1. the reaction HCOOH* → CHOH* + O* on Ru(0001) precovered with 1.3 (EtCp) per nm², 1.59 nm² cell: rev-vdW-DF2 (remark: this method missed its lab check on clean surfaces' barriers) activation barrier from the adsorbed reactant 0.58 eV